{"compound": "single-layer WS2 stacked on polar single-layer CuInP2Se6", "system": "2×2 on 1×1 cells, the polar layer strained to fit, the polar layer's dipole towards WS2, which lies on its side with the Cu", "method": "rev-vdW-DF2", "remark": "not checked against measurements; sensitive to the choice of valence shells", "interlayer binding energy [meV/Å²]": 18.99, "interlayer gap Δz between the interfacial atomic planes [angstrom]": 3.300}
{"compound": "a stack of α-In2Se3 (fourfold side up), α-In2Se3 (fourfold side down) and α-In2Se3 (fourfold side down) (bottom to top) in AcBbA CaAbC BcCaB stacking", "system": "sites lettered from the bottom, anions in capitals", "method": "DFT-LDA", "remark": "not checked against measurements; rough, as the gap is nearly or fully closed; the LDA lacks long-range dispersion", "areal binding energy per interlayer interface [meV/Å²]": 10.65}
{"compound": "parallel-stacked WSi2N4 bilayer on the sliding path from AbBcBbA BcCaCcB to AbBcBbA CaAbAaC stacking", "system": "at -4% biaxial strain, sites lettered from the bottom, anions in capitals", "method": "rev-vdW-DF2", "remark": "not checked against measurements; this method probably binds layers somewhat too strongly", "interlayer binding energy [meV/Å²]": 23.59, "sliding barrier ΔE [meV per unit cell]": 8.43, "interlayer sliding barrier per unit area [meV/Å²]": 1.248}
{"compound": "5-layer stack of InSe in AbbA CaaC BccB CaaC AbbA stacking", "system": "sites lettered from the bottom, anions in capitals", "method": "DFT-LDA", "remark": "not checked against measurements; the LDA lacks long-range dispersion", "areal binding energy per interlayer interface [meV/Å²]": 10.19}
{"compound": "SnSSe over SnS2 (Se, Sn and S planes from the bottom up) under AbC AbC-to-AbC BcA sliding", "system": "sites lettered from the bottom, anions in capitals, strained to a common lattice", "method": "r2SCAN+rVV10", "remark": "not checked against measurements", "interlayer binding energy in AbC AbC stacking [meV/Å²]": 15.77, "ΔE_slide out of AbC AbC stacking [meV per unit cell]": 19.93, "area-normalized sliding barrier from AbC AbC stacking [meV/Å²]": 1.686, "barrier for layer sliding away from the AbC BcA registry [meV per unit cell]": 10.24, "peak shear stress τ_max, sliding from the AbC AbC stacking [MPa]": 361}
{"compound": "antiparallel bilayer of GaSe-type InS sliding from AbbA BaaB to AbbA CbbC stacking", "system": "sites lettered from the bottom, anions in capitals", "method": "DFT-LDA", "remark": "not checked against measurements; the LDA lacks long-range dispersion", "interlayer binding energy (in AbbA CbbC stacking) [meV/Å²]": 9.55}
{"compound": "In2SeTe (GaSe structure) bilayer, layers ordered Te-In-In-Se then Se-In-In-Te going up, under AbbA BccB → AbbA CaaC sliding", "system": "sites lettered from the bottom, anions in capitals", "method": "optB86b-vdW", "remark": "not checked against measurements; sensitive to the choice of valence shells", "interlayer binding energy [meV/Å²]": 18.91, "sliding barrier ΔE [meV per unit cell]": 26.33, "interlayer sliding barrier per unit area [meV/Å²]": 1.749, "maximum lateral force per unit area during interlayer sliding [MPa]": 364}
{"compound": "a 4-layer stack of GaS in AbbA CaaC BccB CbbC stacking", "system": "sites lettered from the bottom, anions in capitals", "method": "DFT-LDA", "remark": "not checked against measurements; the LDA lacks long-range dispersion", "areal binding energy per interlayer interface [meV/Å²]": 8.46}